Computed values

Li3PSe4 (space group Pmn21), at 3 GPa by PBEsol (remark: without LO-TO splitting) → highest optical phonon frequency at Γ 465 cm⁻¹
Ta4CoSi (space group I422), +0.8% uniaxial strain along [110] by PBEsol (remark: without LO-TO splitting) → highest optical phonon frequency at Γ 429 cm⁻¹
In2NP (space group P3m1), -0.75% biaxial strain in the (0001) plane by PBEsol (remark: without LO-TO splitting) → highest optical phonon frequency at Γ 526 cm⁻¹
ordered In₀.₅Al₀.₅S (space group C2/c) by PBEsol (remark: without LO-TO splitting) → highest optical phonon frequency at Γ 494 cm⁻¹
NbGa (space group Cmcm) by SevenNet-0 (machine-learned potential) (remark: without LO-TO splitting) → highest optical phonon frequency at Γ 270 cm⁻¹
LaFCl₂ (space group P6₃/mmc) by rVV10 (remark: without LO-TO splitting) → highest optical phonon frequency at Γ 332 cm⁻¹
BaFe2PAs (space group I4mm), +0.75% uniaxial strain along [100] by PBEsol (remark: without LO-TO splitting) → highest optical phonon frequency at Γ 421 cm⁻¹
ScAlGe (space group I4/mmm) by PET-OMat-S (machine-learned potential) (remark: without LO-TO splitting) → highest optical phonon frequency at Γ 304 cm⁻¹